| formula | space group | system | theory | remark | result |
|---|---|---|---|---|---|
| BaMnS3 | P63/mmc | (0001)-layered antiferromagnetic order | DFT (PBE) | - | length of lattice vector a 6.732 Å; lattice parameter c 5.721 Å; D_calc 4.267 g/cm³; mean nearest-neighbor separation 2.547 Å |
| Li2TaAsO6 | P4/m | - | DFT (PBE) | - | conduction-band effective mass 0.32 m₀ |
| GeSi2O6 | C2 | (001) biaxial strain, ε = -0.5% | DFT (r2SCAN) | doubtful | harmonic average of the effective mass of holes over crystal directions 3.368 m₀ |
| Y2MnCoO6 | P-6m2 | (11-20) biaxial strain, ε = +2% | DFT (PBEsol) | not the ground state | total magnetic moment per atom 0.6 μB/atom |
| ZrTi3N4Cl4 | Cmm2 | - | PET-OMat-S+D3(BJ) (machine-learned potential) | without LO-TO splitting | highest phonon wavenumber at q = 0 (without LO–TO splitting) 801 cm⁻¹ |
| In4Ga3P6As | Cm | - | r²SCAN+D3(BJ) | - | conduction-band effective mass 0.09 m₀ |
| monoclinic RbTaO3 | C2/m | uniaxial strain ε = +2.4% along [010] | DFT (PBEsol) | doubtful | conduction-band effective mass 2.62 m₀ |
| BiScO3 | R3m | - | GW (G0W0@PBEsol) | - | computed smallest valence-to-conduction band gap at the same k-point 4.457 eV |